First-principles data

amorphous Al2O3 between W(110) electrodes with 6.2 more O per nm², added Si atom (bonded to 4 O at 1.60 to 1.66 Å; 3.1 Å into the amorphous Al2O3 from the electrode's outer plane) at Si on Al's site (3.1 Å into the amorphous Al2O3 from the electrode's outer plane) in a stack; LAK ΔSCF on r²SCAN geometries (remark: atoms' shifts narrowly missed their lab check; one small model of the interface; the stack has a lower, rebuilt form; includes a wider rearrangement of the stack; the oxide's binding energies are probably too high); Si 2p core-electron binding energy (CEBE) from the Fermi level, with one-line calibration to experiment 103.64 eV